First-principles data

Crystal & System & Method & Remark & pre-modification mean ICOHP of the back bonds to O that survive, at surface Hf that becomes bonded to 1 added S [eV] & Post-modification mean ICOHP of surviving back bonds to O at surface Hf bonded to 1 added S [eV] \\
\hline
initially clean a-HfO$_2$ with substitutional S_O at an areal density of 10.0 nm⁻² & 1.20 nm² slab cell & r²SCAN+rVV10 & a rebuilt layer, which a real surface needn't reach; from a provisional projection; one patch of a glass that a learned potential made; the slab may be too thin & -4.74 & -4.82 \\